DFT results

Task: estimate the Boltzmann equation in r²SCAN+U result for Fe1 Mg30 O32 V1 (P4/mmm, no. 123).
Answer: average frequency-normalised phonon broadening at 300 K from r2SCAN+U Boltzmann transport calculations 0.81 %

Task: estimate the Boltzmann equation in r²SCAN+U result for Mg6HgMnO8 (P4/mmm).
Answer: average frequency-normalised phonon broadening at 300 K from r2SCAN+U Boltzmann transport calculations 5.40 %

Task: estimate the Boltzmann equation in r²SCAN+U result for CrP2O7 (P21/c) (temperature: 300).
Answer: average frequency-normalised phonon broadening at 300 K from r2SCAN+U Boltzmann transport calculations 1.84 % and κ_C/(κ_P + κ_C) at T = 300 K (r2SCAN+U phonon BTE) 13.05 %

Task: estimate the Boltzmann equation in r²SCAN+U result for fresnoite-type Tl2V3O8.
Answer: average frequency-normalised phonon broadening at 300 K from r2SCAN+U Boltzmann transport calculations 17.13 %

Task: estimate the Boltzmann equation in r²SCAN+U result for Lu2 O7 V2 (P-1, no. 2) (temperature: 300).
Answer: average frequency-normalised phonon broadening at 300 K from r2SCAN+U Boltzmann transport calculations 1.80 % and κ_C/(κ_P + κ_C) at T = 300 K (r2SCAN+U phonon BTE) 6.00 %

Q: What does Boltzmann equation in r²SCAN+U give for Mg3 O4 V1 (P2/c, no. 13)?
A: The average frequency-normalised phonon broadening at 300 K from r2SCAN+U Boltzmann transport calculations is 0.70 %.

Q: What does Boltzmann equation in r²SCAN+U give for ZnMnTeO6 (P42nm) (temperature: 300)?
A: The average frequency-normalised phonon broadening at 300 K from r2SCAN+U Boltzmann transport calculations is 1.04 % and the κ_C/(κ_P + κ_C) at T = 300 K (r2SCAN+U phonon BTE) is 2.27 %.

Task: estimate the Boltzmann equation in r²SCAN+U result for Fe1 O4 Sb1 (I41md, no. 109) (temperature: 300).
Answer: average frequency-normalised phonon broadening at 300 K from r2SCAN+U Boltzmann transport calculations 1.11 % and κ_C/(κ_P + κ_C) at T = 300 K (r2SCAN+U phonon BTE) 2.30 %